Computed values

| Formula | Case | Method | Remark | log10 of net reaction events per site per second at 150 °C, disregarding competing reactions | log10 of net reaction events per site per second at 250 °C, disregarding competing reactions | log10 of net reaction events per site per second at 350 °C, disregarding competing reactions |
|---|---|---|---|---|---|---|
| clean ruthenium (0001) surface | reaction Ru(EtCp)(NC4H4) → Ru(EtCp)* + NC4H4* (Ru(EtCp)(NC4H4) = (ethylcyclopentadienyl)(pyrrolyl)ruthenium) at a full inhibitor layer of bis(dimethylamino)dimethylsilane (bound by SiMe2(NMe2)2 → SiC6H17N2* + ½ H2; 1.9 per nm²), less one molecule per cell,, in-plane cell area 1.57 nm², pressure of the gas 10 Pa | transition-state theory on rev-vdW-DF2//r2SCAN+rVV10 | not checked against measurements; an unconfirmed saddle; with estimated vibrations | -2.9 | -0.9 | -0.9 |